Crystal	Case	Theory	Remark	BDE(0 K) [eV]
removal of one hydrogen atom from an isolated GeHF2Cl molecule to leave GeF2Cl	-	ωB97M-V//ωB97X-D3(BJ)	not checked against measurements	3.46
gas-phase dissociation APTES → CH3CH2OSi(CH2CH2CH2)(OCH2CH3)2 + NH2	parent molecule: (3-aminopropyl)triethoxysilane	r2SCAN-D4//ωB97X-D3(BJ)	not checked against measurements	3.29
bond scission in a free AlH2(PH3) molecule to form AlH2 and PH3	-	B2GP-PLYP-D3(BJ)//ωB97X-D3(BJ)	not checked against measurements	0.57
gas-phase dissociation SnCl(NMe2)2 → Sn(NMe2)2 + Cl	-	r2SCAN-D4//ωB97X-D3(BJ)	not checked against measurements	2.55
removal of one oxygen atom from an isolated WOCl4(AsH3) molecule to leave WCl4(AsH3)	-	ωB97M-V//ωB97X-D3(BJ)	not checked against measurements	5.52
gas-phase dissociation Si(allyl)F3 → Si(allyl)F2 + F	-	PBE0-D3(BJ)//ωB97X-D3(BJ)	not checked against measurements	6.43
bond scission in a free CoCl2(OH2) molecule to form CoCl2 and H2O	-	r2SCAN-D4//ωB97X-D3(BJ)	not checked against measurements	0.67
gas-phase dissociation Ni(CO)(CNMe) → Ni(CNMe) + CO	CNMe: methyl isocyanide	PBE0-D3(BJ)//ωB97X-D3(BJ)	not checked against measurements	2.19
removal of one chlorine atom from an isolated TeO2Cl2 molecule to leave TeO2Cl	-	r2SCAN-D4//ωB97X-D3(BJ)	not checked against measurements	2.22
gas-phase dissociation ZrF(NMe2) → Zr(NMe2) + F	-	r2SCAN-D4//ωB97X-D3(BJ)	not checked against measurements; a ground state's spin is unsure	6.93
removal of one bromine atom from an isolated SF5Br molecule to leave SF5	-	ωB97M-V//ωB97X-D3(BJ)	not checked against measurements	1.82
gas-phase dissociation Zr(NCO)(OMe)3 → Zr(OMe)3 + NCO	-	B2GP-PLYP-D3(BJ)//ωB97X-D3(BJ)	not checked against measurements	5.41
gas-phase dissociation RuMe3 → RuMe2 + CH3	-	PBE0-D3(BJ)//ωB97X-D3(BJ)	not checked against measurements	2.41
removal of one chlorine atom from an isolated CuCl(PF3) molecule to leave Cu(PF3)	-	B2GP-PLYP-D3(BJ)//ωB97X-D3(BJ)	not checked against measurements	5.03
the gas-phase dissociation ZnEtI → ZnI + C2H5	-	PBE0-D3(BJ)//ωB97X-D3(BJ)	not checked against measurements	2.68
the gas-phase dissociation SiCl(OMe)2 → Si(OMe)2 + Cl	-	ωB97M-V//ωB97X-D3(BJ)	not checked against measurements	2.60